DFT results

[rVV10] Tl3Ga3SeS2Te3 in P1, at 3 GPa: cell parameter a = 6.037 Å, length of lattice vector b = 6.397 Å, length of lattice vector c = 8.779 Å, volumetric mass density = 7.220 g/cm3, average nearest-neighbor distance ⟨dNN⟩ = 2.577 Å, minimum first-shell distance around S = 2.285 Å
[r2SCAN] Rb2GaF5 in P4/mmm, on the lattice of K2GaF5: lowest zone-center optical phonon frequency (negative if imaginary) = 74.09 cm-1, ε∞ (isotropic average) = 2.019, direction-averaged n(0) = 1.421, optical anisotropy Δn (ne − no) = 0.029
[optB86b-vdW] TaNi₅ in P6̄2m, -3% [0001] uniaxial strain: calculated E_gap = 0.00 eV
[mBEEF] Zn₂PS₄ in I4̄2m, cell parameters taken from Cu₂PS₄: electronic DOS in a window of about ±0.2 eV centered on the Fermi energy = 0.474 states/eV per atom
[EAM (force field)] L11 PtPd in R-3m (remark: without LO-TO splitting): highest Γ-point phonon frequency = 197 cm-1
[PET-MAD-S 1.6+D3(BJ) (machine-learned potential)] ScInGa₂N₄ in P2/m, +3% strain along [001], no Poisson relaxation: energy relative to the unstrained structure = 12.08 meV/atom, longitudinal stress in uniaxial tension (+) or compression (−) = 11.84 GPa
[r2SCAN+rVV10] MgPb₂SnTeS₃ in Pm: E_f = -0.76 eV/atom
[r2SCAN+D4] Fr6Se2IBr in P-6m2: calculated smallest direct gap = 1.782 eV
[r2SCAN+SOC] HgCd₄STe₄ in R3m: average volume per atom = 33.1 Å³ per atom
[LDA] LaGa₂Al₂ in I4/mmm (remark: doubtful: it includes the strain energy of another functional's geometry): E_f = -0.52 eV/atom
[MACE-MPA-0 (machine-learned potential)] Li₅CuO₄ in C2/m, (100) biaxial strain, ε = -0.5%: energy relative to the unstrained structure = 0.234 meV/atom, mean in-plane normal stress in the tension-positive convention = -0.744 GPa
[BEEF-vdW] Y₂CuZnSb₂O₂ in P4̄m2: E_f = -1.70 eV/atom